First-principles data

KHgSnBr5 (space group #15) | r²SCAN+rVV10 | mean atoms-in-molecules (AIM) basin volume for K: 23.6 Å3 | mean atoms-in-molecules (AIM) basin volume for Hg: 26.8 Å3 | mean atoms-in-molecules (AIM) basin volume for Sn: 23.8 Å3 | mean atoms-in-molecules (AIM) basin volume for Br: 41.3 Å3
Ba3AsP (space group P21/c) | r²SCAN+rVV10 | mean atoms-in-molecules (AIM) basin volume for Ba: 31.4 Å3 | mean atoms-in-molecules (AIM) basin volume for As: 46.5 Å3 | mean atoms-in-molecules (AIM) basin volume for P: 44.9 Å3